| crystal | theory | remark | result |
|---|---|---|---|
| Si0.15625Ge0.84375/Si0.34375Ge0.65625 on Ge(001) | HSE06 + spin-orbit coupling | - | CBO (Si₀.₃₄₃₇₅Ge₀.₆₅₆₂₅ − Si₀.₁₅₆₂₅Ge₀.₈₄₃₇₅) -0.209 eV; VBO (Si₀.₁₅₆₂₅Ge₀.₈₄₃₇₅ − Si₀.₃₄₃₇₅Ge₀.₆₅₆₂₅) 0.103 eV; computed band gap of Si₀.₁₅₆₂₅Ge₀.₈₄₃₇₅ 0.844 eV; computed band gap of Si₀.₃₄₃₇₅Ge₀.₆₅₆₂₅ 0.737 eV |
| junction between CaHfO₃ and KₓAg₁₋ₓTaO₃ (x = 0.5), (001) orientation, at the in-plane lattice constant of CaHfO₃ | a dielectric-dependent hybrid + spin-orbit coupling | this method failed a lab check: barrier for electrons | CBO (K₀.₅Ag₀.₅TaO₃ − CaHfO₃) -2.565 eV |